{"formula": "trigonal K2ThBr6 (potassium thorium bromide)", "sg": "P-31m", "xc": "r²SCAN+D3(BJ)", "remark": "without LO-TO splitting", "top zone-centre optical mode [cm⁻¹]": 177}
{"formula": "trigonal Mg3Cd3Se2Te4", "sg": "P3m1", "case": "under biaxial strain of +1% in the (0001) plane, other dimensions fixed", "xc": "GGA-PBEsol", "remark": "without LO-TO splitting", "top zone-centre optical mode [cm⁻¹]": 291}
{"formula": "tetragonal Mn2Ni3Ag intermetallic", "sg": "P4/mmm", "xc": "GGA-PBEsol", "remark": "without LO-TO splitting", "top zone-centre optical mode [cm⁻¹]": 277}
{"formula": "tetragonal MgCdZn2S4 (magnesium cadmium zinc sulfide)", "sg": "I-42m", "case": "+1.5% axial strain along [110] at fixed cross-section", "xc": "GGA-PBEsol", "remark": "without LO-TO splitting", "top zone-centre optical mode [cm⁻¹]": 359}
{"formula": "orthorhombic Ba2Ag intermetallic", "sg": "Amm2", "xc": "PET-OMat-S (machine-learned potential)", "remark": "without LO-TO splitting", "top zone-centre optical mode [cm⁻¹]": 88}
{"formula": "tetragonal Ag3BiSe4 (silver bismuth selenide)", "sg": "I-42m", "xc": "vdW-DF-cx", "remark": "without LO-TO splitting", "top zone-centre optical mode [cm⁻¹]": 179}
{"formula": "Ga2Al2P3Sb", "sg": "C2", "case": "at 1.5 GPa", "xc": "HSE06 hybrid DFT", "remark": "without LO-TO splitting", "top zone-centre optical mode [cm⁻¹]": 449}
{"formula": "orthorhombic BiN2F5", "sg": "Immm", "case": "in the SbN2F5 lattice", "xc": "r²SCAN+D3(BJ)", "remark": "without LO-TO splitting", "top zone-centre optical mode [cm⁻¹]": 2420}
{"formula": "tetragonal La2InSi (lanthanum indium silicide)", "sg": "P4/mmm", "xc": "GGA-PBEsol", "remark": "without LO-TO splitting", "top zone-centre optical mode [cm⁻¹]": 236}
{"formula": "ScInAl2N4", "sg": "R-3m", "case": "at 5 GPa", "xc": "GGA-PBEsol", "remark": "without LO-TO splitting", "top zone-centre optical mode [cm⁻¹]": 736}
{"formula": "rhombohedral Zn6S3Se2Te", "sg": "R3m", "xc": "PET-OMat-S (machine-learned potential)", "remark": "without LO-TO splitting", "top zone-centre optical mode [cm⁻¹]": 317}
{"formula": "tetragonal MgAuZn2Se4 (magnesium gold zinc selenide)", "sg": "I-42m", "xc": "HISS", "remark": "without LO-TO splitting", "top zone-centre optical mode [cm⁻¹]": 280}